Crystal, Case, Theory, Remark, d33 [pm/V], d31 [pm/V], d15 [pm/V], "Effective thin-film piezoelectric constant d33,f, clamped in plane, along c [pm/V]"
w-GaN:Nd with Nd at 8.33% of cation sites, "stress-free, one quasi-random Ga44Nd4N48 cell, single domain", r²SCAN+rVV10, this method missed its lab check, 4.2, -2.1, -4.1, 2.85
"Al0.75Sc0.25N (wurtzite), Ca content 2.08% and Si content 2.08% of cation sites", "stress-free, one quasi-random Al34Sc12SiCaN48 cell, single domain", r²SCAN+rVV10, this method missed its lab check, 13.9, -5.3, -3.0, 8.54